{"compound": "AlC2O6Rb", "space_group": "R-3, #148", "system": "same cell size and shape as KAlC2O6", "method": "HSE06+BSE", "binding energy of the lowest direct exciton [eV]": 2.809, "energy of the lowest bright exciton [eV]": 5.919, "refractive index at 589 nm with excitons": 1.693}